An O atom (neighbours Zn at 2.00 Å (which has 4 O), Zn at 2.15 Å (3 O), In at 2.15 Å (5 O), In at 2.25 Å (5 O); 2.05 Å from the defect) at an O vacancy holding one H (charge -1; as H on metal; the missing O was bonded to 2 In and 1 Zn; nearest metals In at 2.0 Å, In at 2.1 Å, Zn at 2.7 Å, Zn at 3.5 Å and In at 3.6 Å) in underdense amorphous InGaZnO₄ of density 5.53 g/cm³ was studied in LAK ΔSCF on r2SCAN geometries (remark: not checked against measurements; a learned potential made the glass; it may ionize in a larger cell; metals trap two of the electrons, and in HSE06 such forms are almost never as stable as charge +1; without the cell's charged background, about 0.2 eV higher per unit of positive charge), where its core-level O 1s binding-energy shift (relative to its element's mean in the defect-free film) equals -1.02 eV.
Within r2SCAN ΔSCF, O on N's site in Si2N2O (space group Cmc21) (charge +1, atom: O with 3 Si at 1.77 to 1.80 Å, part of the defect) (remark: such values missed their lab check) is found to have a core-level O 1s binding-energy shift (relative to the perfect crystal) of 2.98 eV, an initial-state part of the O 1s shift (relative to the perfect crystal) of 3.18 eV and a final-state (screening) part of the O 1s shift (relative to the perfect crystal) of -0.20 eV.
An O atom (bonded to 2 Si at 1.64 Å with an angle of 131°; 3.1 Å from the defect's centre; 0.9 Å into the amorphous SiO2 from the interface at the Si face (0001) of 4H-SiC) at a regular C-C bond with added H (charge 0; spin moment 1 μB; 1.0 Å into the 4H-SiC from the interface at the Si face (0001) of 4H-SiC) in a stack of SiO₂/4H-SiC (polar faces, model 4) was studied in r2SCAN ΔSCF on HSE06 geometries (remark: atoms' shifts narrowly missed their lab check; one small model of the interface; the mean of any spin-split line; the passivant doesn't stay bonded at the defect; the named bond stays whole, and another breaks), where its core-level O 1s binding-energy shift (relative to the same atom without the defect) equals 0.05 eV.
An O atom (neighbours Zn at 1.95 Å (which has 4 O), Ga at 1.96 Å (5 O), Zn at 1.97 Å (4 O), Zn at 2.07 Å (4 O)) in non-crystalline In–Ga–Zn oxide with [In]:[Ga]:[Zn] = 3:1:2 (defect-free, quenched sample 7) was studied in r2SCAN ΔSCF (remark: not checked against measurements; a learned potential made the glass), where its core-level O 1s binding-energy shift (relative to its element's mean in the defect-free film) equals 0.55 eV.